First-principles data

Crystal	Symmetry	System	Functional	Result
D019 Ni3Sn	-	+1.6% biaxial (0001) strain at constant perpendicular cell length	vdW-DF3-opt1	average DOS within approximately ±0.2 eV of the Fermi level 0.627 states/eV per atom; E_strained − E_unstrained 7.493 meV/atom; mean in-plane stress σ∥ (positive = tensile) 6.084 GPa
TiMoRu6	P4/mmm	-	PBEsol	bulk modulus K 298 GPa